{"formula": "SiOCH, modeled as methylated amorphous SiO₂ with 2.8 Si-CH₃ and 1.4 OH per nm²", "case": "reaction O-H* + PH2(tBu) → O-PH(tBu)* + H2 (PH2(tBu) = (tert-butyl)phosphine), 1.45 nm² cell, gas at 10 Pa", "xc": "transition-state theory on ωB97M-V//r2SCAN+rVV10", "remark": "r2SCAN+rVV10 missed its lab check on sticking probabilities; one patch of a glass that a learned potential made; the slab may have a lower form; with estimated vibrations", "activation energy for reaction out of the adsorbed state from the Arrhenius equation at 250 °C [eV]": 2.98, "log10 of the surface reaction rate constant relative to the adsorbed state, k in s⁻¹, T = 250 °C": -17.5, "common logarithm of the rate coefficient for the reverse process (per second) at 250 °C": -12.4, "log10 γ (γ = reaction probability per collision) at 250 °C": -28.8}